Calculated properties

Within hybrid DFT (HSE06), InGeAsS [P3m1] is found to have a calculated least direct gap of 1.20 eV and a calculated band gap with spin-orbit coupling of 1.12 eV.
Within hybrid DFT (HSE06), C10H24N2O2 [P21] is found to have a calculated least direct gap of 6.32 eV and a calculated band gap with spin-orbit coupling of 6.25 eV.
Within hybrid DFT (HSE06), triclinic MgSnP₂O₇ [P1̄] is found to have a calculated least direct gap of 4.81 eV, a calculated band gap with spin-orbit coupling of 4.77 eV and a calculated least direct gap with spin-orbit coupling of 4.77 eV.
Rh2(SeO3)3 [P63/m] was studied in hybrid DFT (HSE06), where its calculated least direct gap equals 3.40 eV and its calculated band gap with spin-orbit coupling equals 3.37 eV.
tetragonal Ba₂PoO₄ [I4/mmm] was studied in hybrid DFT (HSE06), where its calculated least direct gap equals 0.92 eV, its calculated band gap with spin-orbit coupling equals 0.19 eV and its calculated least direct gap with spin-orbit coupling equals 0.19 eV.
orthorhombic Na₃AlP₂ [Ibam] was studied in hybrid DFT (HSE06), where its calculated least direct gap equals 2.34 eV and its calculated band gap with spin-orbit coupling equals 2.19 eV.
Within hybrid DFT (HSE06), triclinic Ca(OH)I·4H₂O [P1̄] is found to have a calculated least direct gap of 4.43 eV, a calculated band gap with spin-orbit coupling of 4.29 eV and a calculated least direct gap with spin-orbit coupling of 4.29 eV.
monoclinic La₂TaVN₅ [P2₁] was studied in hybrid DFT (HSE06), where its calculated least direct gap equals 0.17 eV.